## Cu2CdGeTe2S2 [C2]
r2SCAN meta-GGA results
crystal density: 5.50 g cm⁻³
formation energy with respect to competing phases: 42 meV atom⁻¹
cohesive energy: 3.24 eV per atom

## Ti2MoIr [Fm-3m]
r²SCAN+rVV10 results
crystal density: 10.68 g cm⁻³
formation energy with respect to competing phases: -32 meV atom⁻¹
cohesive energy: 6.53 eV per atom
D(E_F): 0.93 per eV per atom

## AcPtAl [Pnma]
r2SCAN meta-GGA results
crystal density: 10.26 g cm⁻³
formation energy with respect to competing phases: 85 meV atom⁻¹
cohesive energy: 5.29 eV per atom
D(E_F): 0.61 per eV per atom

## DyPd4P3 [P4/mmm]
r2SCAN meta-GGA results
crystal density: 8.84 g cm⁻³
formation energy with respect to competing phases: 47 meV atom⁻¹
D(E_F): 0.43 per eV per atom

## MgSc5N6 [C2/m]
r2SCAN meta-GGA results
crystal density: 4.09 g cm⁻³
formation energy with respect to competing phases: 83 meV atom⁻¹
cohesive energy: 6.08 eV per atom
D(E_F): 0.26 per eV per atom

## In2MoO6 [P321]
r²SCAN+U+rVV10 results
crystal density: 6.43 g cm⁻³
formation energy with respect to competing phases: 17 meV atom⁻¹

## Sb2AsSe [Cm]
r²SCAN+rVV10 results
crystal density: 6.33 g cm⁻³
formation energy with respect to competing phases: 118 meV atom⁻¹
cohesive energy: 2.85 eV per atom
D(E_F): 0.31 per eV per atom

## ZnIn2SnSb4 [Pc]
r²SCAN+rVV10 results
crystal density: 5.68 g cm⁻³
formation energy with respect to competing phases: 10 meV atom⁻¹
cohesive energy: 2.81 eV per atom
D(E_F): 0.00 per eV per atom

## Pa2VS6 [C2/m]
r²SCAN+rVV10 results
crystal density: 6.44 g cm⁻³
formation energy with respect to competing phases: 27 meV atom⁻¹
cohesive energy: 5.82 eV per atom

## Ag2HgGeTe2S2 [C2]
r2SCAN meta-GGA results
crystal density: 6.19 g cm⁻³
formation energy with respect to competing phases: 43 meV atom⁻¹
cohesive energy: 2.75 eV per atom

## La2ZnO4 [Cmce]
r2SCAN meta-GGA results
crystal density: 6.88 g cm⁻³
formation energy with respect to competing phases: 57 meV atom⁻¹
cohesive energy: 6.00 eV per atom

## Co3Pt7 [C2/m]
r2SCAN meta-GGA results
crystal density: 17.98 g cm⁻³
formation energy with respect to competing phases: 24 meV atom⁻¹
cohesive energy: 5.52 eV per atom
D(E_F): 0.84 per eV per atom

## Ag2Ga2SeS3 [C2]
r²SCAN+rVV10 results
crystal density: 5.01 g cm⁻³
formation energy with respect to competing phases: 3 meV atom⁻¹
cohesive energy: 3.63 eV per atom

## Ca2Ir3O8 [C2/m]
r2SCAN meta-GGA results
crystal density: 7.71 g cm⁻³
formation energy with respect to competing phases: 55 meV atom⁻¹
cohesive energy: 5.34 eV per atom

## CuPbAs [P-6m2]
r2SCAN meta-GGA results
crystal density: 8.84 g cm⁻³
cohesive energy: 3.23 eV per atom
D(E_F): 0.21 per eV per atom

## BiCoS [P2_13]
r²SCAN+rVV10 results
crystal density: 9.54 g cm⁻³
formation energy with respect to competing phases: 114 meV atom⁻¹
cohesive energy: 3.73 eV per atom

## ErHf3N4 [Pm-3m]
r2SCAN meta-GGA results
crystal density: 13.06 g cm⁻³
formation energy with respect to competing phases: 65 meV atom⁻¹
D(E_F): 0.25 per eV per atom

## Mn3Os13 [Amm2]
r2SCAN meta-GGA results
crystal density: 19.72 g cm⁻³
formation energy with respect to competing phases: 135 meV atom⁻¹
cohesive energy: 7.11 eV per atom
D(E_F): 0.67 per eV per atom

## ytterbium orthoaluminate perovskite
r2SCAN meta-GGA results
crystal density: 8.27 g cm⁻³
formation energy with respect to competing phases: 23 meV atom⁻¹
cohesive energy: 6.23 eV per atom

## NaCaLuF6 [P3]
r2SCAN meta-GGA results
crystal density: 5.49 g cm⁻³
formation energy with respect to competing phases: -6 meV atom⁻¹
cohesive energy: 5.47 eV per atom

## BaFeIrAs2 [I-4m2]
r2SCAN meta-GGA results
crystal density: 8.34 g cm⁻³
formation energy with respect to competing phases: 62 meV atom⁻¹
cohesive energy: 4.59 eV per atom
D(E_F): 0.65 per eV per atom

## LaCu7O12 [Im-3]
r²SCAN+U results
crystal density: 6.62 g cm⁻³
formation energy with respect to competing phases: 83 meV atom⁻¹

## Ti5VC5 [C2/m]
r2SCAN meta-GGA results
crystal density: 4.92 g cm⁻³
formation energy with respect to competing phases: 75 meV atom⁻¹
cohesive energy: 6.87 eV per atom
D(E_F): 0.37 per eV per atom

## Mg7Sc16SbO32 [P-43m]
r²SCAN0 results
crystal density: 3.77 g cm⁻³
formation energy with respect to competing phases: 133 meV atom⁻¹

## TiIrZn2 [I4/mmm]
r2SCAN meta-GGA results
crystal density: 11.01 g cm⁻³
cohesive energy: 4.11 eV per atom
D(E_F): 0.364 per eV per atom

## lithium metal [Im-3m], non-spin-polarized
r²SCAN+rVV10 results
crystal density: 0.55 g cm⁻³
cohesive energy: 1.62 eV per atom
D(E_F): 0.433 per eV per atom
lab value: Li (Im-3m): density 0.534 g/cm³ (specific gravity); Li (bcc, Im-3m): cohesive energy 1.63 eV per atom

## Sm3Ga5O12 [Ia-3d]
r2SCAN meta-GGA results
crystal density: 6.86 g cm⁻³
formation energy with respect to competing phases: -39 meV atom⁻¹
lab value: density 6.857 g/cm³ (garnet, cubic, 293 K, X-ray)

## LaAuO3 [Pbcm]
r2SCAN meta-GGA results
crystal density: 8.43 g cm⁻³
cohesive energy: 5.27 eV per atom

## beta-CsBiS2
r²SCAN+rVV10 results
crystal density: 5.07 g cm⁻³
formation energy with respect to competing phases: 30 meV atom⁻¹
cohesive energy: 3.27 eV per atom

## Sc16H [P3m1], no spin
r2SCAN meta-GGA results
crystal density: 2.99 g cm⁻³
cohesive energy: 3.96 eV per atom
D(E_F): 1.802 per eV per atom

## Au3Pb2 [Fdd2]
r²SCAN+rVV10 results
crystal density: 14.94 g cm⁻³
formation energy with respect to competing phases: 16 meV atom⁻¹
cohesive energy: 3.57 eV per atom
D(E_F): 0.34 per eV per atom

## orthorhombic GeS2 [Fdd2]
r²SCAN+rVV10 results
crystal density: 2.99 g cm⁻³
formation energy with respect to competing phases: 6 meV atom⁻¹
cohesive energy: 3.80 eV per atom
lab value: density 2.942 g/cm³ (orthorhombic, 287 K); GeS2 (phase not stated): cohesive energy 3.63 eV per atom (heats of formation)